Ca$_2$NiAu$_3$Ga$_4$ [P$\bar{4}$m2, no. 115] (+2.4% biaxial strain parallel to (100)) was studied in r2SCAN+rVV10, where its average volume per atom equals 19.3 Å^3/atom.